1. intermetallic YScAuAg (P4mm, #99): PBEsol minimum optical phonon frequency ω_min at the Γ point (imaginary modes negative) 73.97 cm⁻¹, phonon-limited electrical resistivity ρc at 300 K 45.64 uOhm cm, electron-phonon coupling constant λ 0.495, electronic mean free path at T = 300 K 4.154 nm
2. Sc2GeSb2Te7 (P-3m1): r²SCAN+rVV10 minimum optical phonon frequency ω_min at the Γ point (imaginary modes negative) 14.15 cm⁻¹
3. intermetallic Pt₂Ag₅ (C2/m, #12): PBEsol minimum optical phonon frequency ω_min at the Γ point (imaginary modes negative) 86.21 cm⁻¹
4. MgCd3Zn2Se6 (P3m1), +1.6% biaxial strain in the (11-20) plane: r2SCAN minimum optical phonon frequency ω_min at the Γ point (imaginary modes negative) 23.44 cm⁻¹